the barium lanthanum zinc silicide BaLaZn2Si2 (space group P-3m1) was studied in AM05, where its density of states within about 0.2 eV of the Fermi level equals 0.615 states/eV per atom. B2 RuAl (space group Pm-3m) (-4.5% uniaxial strain along [111]) was studied in DFT-r2SCAN, where its density of states within about 0.2 eV of the Fermi level equals 0.720 states/eV per atom, its mean Fermi velocity equals 5.960 10⁵ m/s, its Drude plasma energy (mean over directions) equals 8.124 eV, its Drude plasma energy (in the basal plane) equals 8.061 eV, its Drude plasma energy (along c) equals 8.250 eV and its resistivity times mean free path, ρλ (mean over directions) equals 5.565 10⁻¹⁶ Ω m². Within DFT-PBEsol, Ti2AgAl3 intermetallic (space group Cmmm) (biaxially strained by -0.75% in the (010) plane) is found to have a density of states within about 0.2 eV of the Fermi level of 0.488 states/eV per atom, an energy relative to the unstrained cell of 1.172 meV/atom and a mean in-plane stress, positive in tension of -1.641 GPa. Sc3CoIn2 intermetallic (space group P4/mmm) (biaxially strained by +1.2% in the (110) plane) was studied in DFT (LDA), where its density of states within about 0.2 eV of the Fermi level equals 0.768 states/eV per atom and its largest spin moment on one atom equals 0.000 μB.